First-principles data

According to r2SCAN, the (2 0 -1) face of Sn5Co2La4 (space group C2/m, monoclinic) (top layer a half layer of Sn, then La) has a m_loc of the uppermost Co sites of 1.65 μB.